DFT results

1. Sc₂SrSe₄ (P2/m): r2SCAN+rVV10 static dielectric constant 15.2